First-principles data

Crystal; System; Method; Remark; Result
a-In20Te80; -; r²SCAN+rVV10; "a learned potential made the glass; this method failed its lab check; its conductivities tend to be low"; κAF(600 K) 0.130 W/m-K
a-Si0.81Al0.19O0.762N0.762; -; r²SCAN+rVV10; a learned potential made the glass; "optical relative permittivity ε_opt 3.15; static dielectric constant 6.80"
a-Ge38As21Se41; -; r²SCAN+rVV10; a learned potential made the glass; "optical relative permittivity ε_opt 11.4; static dielectric constant 19.1"
a-Si0.87Zr0.13O0.918N0.721; -; r2SCAN meta-GGA; a learned potential made the glass; static dielectric constant 7.397
a-Ga9Se91; -; r²SCAN+rVV10; a learned potential made the glass; mass density ρm 4.30 g/cm3
a-Ge26Si34Te40; -; r²SCAN+rVV10; "a learned potential made the glass; its conductivities tend to be high"; "minimum thermal conductivity at 300 K (Cahill-Pohl model) 0.39 W/m-K; κ_min (Cahill-Pohl, high-T limit) 0.40 W/m-K; longitudinal sound velocity 3.21 km/s; shear sound velocity 1.82 km/s"
an amorphous solid of 27.4% PbO, 3.9% Bi2O3, 68.7% SiO2 by moles; -; r²SCAN+rVV10; a learned potential made the glass; "optical relative permittivity ε_opt 2.95; static dielectric constant 9.54"
a-Zr33.33O66.67; substitutional carbon impurity at the oxygen site (CO); HSE06 hybrid DFT; "this method missed its lab check; a learned potential made the glass"; standard deviation of the vertical -2 → -1 trap level above the valence band edge, taken over sites 0.24 eV